crystal & space group & functional & elastic stiffness constant C$_{44}$ [GPa] & Poisson's ratio (Voigt–Reuss–Hill average) & v$_L$ (polycrystal) [km s⁻¹] & transverse acoustic velocity v$_T$ in polycrystalline form [km s⁻¹] & elastic-constant Debye temperature T$_D$ [K] \\
\hline
Ba$_2$CuO$_2$ClBr & I4mm & MACE-MPA-0 (machine-learned potential) & 19.73 & 0.270 & 3.786 & 2.126 & 249.8 \\